Calculated properties

[HSE06] 3C-carborundum, (P_Si–v_Si) defect complex, 3C polytype, charge -1, spin 1, about Cs symmetry, nucleus: Si with 4 C at 1.82 to 1.91 Å, 1.82 Å from the atom with the most spin, mean of 2 alike (remark: the isotropic part lacks core polarization): principal ²⁹Si hyperfine value (smallest in size) = 13.0 MHz, principal ²⁹Si hyperfine value (middle in size) = 13.1 MHz, principal ²⁹Si hyperfine value (largest in size) = 13.4 MHz